Computed values

formula & space group & theory & result \\
\hline
Sr6YSc(BO3)6 & R-3, #148 & r²SCAN & first moment of the normalized strontium partial phonon density of states 134 1/cm; first moment of the normalized yttrium partial phonon density of states 184 1/cm; first moment of the normalized scandium partial phonon density of states 305 1/cm; first moment of the normalized boron partial phonon density of states 901 1/cm; first moment of the normalized oxygen partial phonon density of states 463 1/cm \\
Ti8ON4 & P-4m2, #115 & r²SCAN & first moment of the normalized titanium partial phonon density of states 252 1/cm; first moment of the normalized oxygen partial phonon density of states 449 1/cm; first moment of the normalized nitrogen partial phonon density of states 543 1/cm \\
PtGaCrO6 & P4_2nm, #102 & r²SCAN & average phonon frequency 411 1/cm; Debye temperature ΘD based on the mean phonon frequency ⟨ω⟩ 788 K; maximum phonon gap 45 1/cm; energy of zero-point lattice vibrations 76.4 meV/atom; specific heat at constant volume at 298 K 0.388 J/(g K) \\
Rb2PbO3 & Cmc21 & r²SCAN & first moment of the normalized rubidium partial phonon density of states 83 1/cm; first moment of the normalized lead partial phonon density of states 126 1/cm; first moment of the normalized oxygen partial phonon density of states 327 1/cm \\
Ag2HgSnSeS3 & Cm, #8 & r²SCAN+rVV10 & first moment of the normalized silver partial phonon density of states 69 1/cm; first moment of the normalized mercury partial phonon density of states 54 1/cm; first moment of the normalized tin partial phonon density of states 140 1/cm; first moment of the normalized selenium partial phonon density of states 144 1/cm; first moment of the normalized sulfur partial phonon density of states 243 1/cm \\
Sr2Hf3O8 & C2/m, #12 & r²SCAN & first moment of the normalized strontium partial phonon density of states 146 1/cm; first moment of the normalized hafnium partial phonon density of states 160 1/cm; first moment of the normalized oxygen partial phonon density of states 432 1/cm \\
Hg4SeS3 & Pmn21 & r²SCAN+rVV10 & first moment of the normalized mercury partial phonon density of states 55 1/cm; first moment of the normalized selenium partial phonon density of states 146 1/cm; first moment of the normalized sulfur partial phonon density of states 237 1/cm \\
Al4C2SeS & I-4 & r²SCAN & first moment of the normalized aluminum partial phonon density of states 338 1/cm; first moment of the normalized carbon partial phonon density of states 629 1/cm; first moment of the normalized selenium partial phonon density of states 177 1/cm; first moment of the normalized sulfur partial phonon density of states 271 1/cm \\
AgInP2Se6 & P-31c, #163 & r²SCAN+rVV10 & first moment of the normalized silver partial phonon density of states 52 1/cm; first moment of the normalized indium partial phonon density of states 106 1/cm; first moment of the normalized phosphorus partial phonon density of states 369 1/cm; first moment of the normalized selenium partial phonon density of states 137 1/cm \\
NaC3H2O3N3·H2O & P-1, #2 & r²SCAN+rVV10 & first moment of the normalized sodium partial phonon density of states 193 1/cm; first moment of the normalized carbon partial phonon density of states 991 1/cm; first moment of the normalized oxygen partial phonon density of states 475 1/cm; first moment of the normalized nitrogen partial phonon density of states 745 1/cm; first moment of the normalized hydrogen partial phonon density of states 1711 1/cm \\
Rb3PbCl5 & Pnma, #62 & r²SCAN+rVV10 & first moment of the normalized rubidium partial phonon density of states 77 1/cm; first moment of the normalized lead partial phonon density of states 64 1/cm; first moment of the normalized chlorine partial phonon density of states 130 1/cm \\
tristrontium tungstate & R-3, #148 & r²SCAN & first moment of the normalized strontium partial phonon density of states 151 1/cm; first moment of the normalized tungsten partial phonon density of states 185 1/cm; first moment of the normalized oxygen partial phonon density of states 410 1/cm \\
zinc diphosphide & Pna2_1, #33 & r²SCAN & first moment of the normalized zinc partial phonon density of states 156 1/cm; first moment of the normalized phosphorus partial phonon density of states 320 1/cm \\
terbium titanate & Fd-3m, #227 & r²SCAN & first moment of the normalized terbium partial phonon density of states 111 1/cm; first moment of the normalized titanium partial phonon density of states 274 1/cm; first moment of the normalized oxygen partial phonon density of states 422 1/cm \\
K2CrCl5·H2O & Pnma, #62 & r²SCAN+U & first moment of the normalized potassium partial phonon density of states 94 1/cm; first moment of the normalized chromium partial phonon density of states 257 1/cm; first moment of the normalized oxygen partial phonon density of states 444 1/cm; first moment of the normalized hydrogen partial phonon density of states 1631 1/cm; first moment of the normalized chlorine partial phonon density of states 160 1/cm \\
Sm2O3 & P-3m1 & r²SCAN & first moment of the normalized samarium partial phonon density of states 144 1/cm; first moment of the normalized oxygen partial phonon density of states 386 1/cm \\